With PBEsol, we obtain for a zincblende Si₀.₅Ge₀.₅(110) slab (7.8-Å-thick slab passivated with hydrogen) a surface energy referenced to the bulk and molecular H₂ of 0.263 J/m^2.
Calculations on a 4H-Ge(0001) slab (20.0-Å-thick slab passivated with hydrogen) with PBEsol yield a surface energy referenced to the bulk and molecular H₂ of 0.195 J/m^2.